DFT results

Calculations on a surface Hf atom (bonded to 5 O, and to Cl of the adsorbate; 0.9 Å below the adsorbate-free surface's top heavy atom) beside intact adsorbed TaCl5 on bare monoclinic HfO2(001) (coverage 0.95 per nm²) with r²SCAN ΔSCF on r²SCAN+rVV10 geometries (remark: its lab check passed, but had no case like this; the surface is metastable, as it has a lower form; at best metastable, as a reacted form is lower; less sure for a transition metal in a compound) yield a core-level Hf 4f7/2 binding-energy shift (relative to the substrate's own line) of -0.09 eV, an initial-state part of the Hf 4f7/2 shift (relative to the substrate's own line) of -0.19 eV and a final-state (screening) part of the Hf 4f7/2 shift (relative to the substrate's own line) of 0.10 eV.